{"formula": "ordered Mo0.5W0.5Se0.5Te1.5", "case": "ultrathin sheet", "xc": "DFT-LDA", "calculated band gap [eV]": 0.00}